Within HSE06 (partly with r²SCAN force constants) + T-matrix and Boltzmann transport, phosphorus at an interstitial site (P_i) in 4H-SiC (4H host, orientation-averaged, 1×10²⁰ defects per cm³ in charge state +1, scattering by free electrons and holes omitted) (remark: the same calculation in r2SCAN missed its lab check on dopants that give free carriers; the defect's scattering is probably a little low; from a small supercell, whose images affect the defect strongly) is found to have a lattice thermal conductivity at 300 K (with only the defect's force-constant change, as if it had no mass) of 175 W/(m K).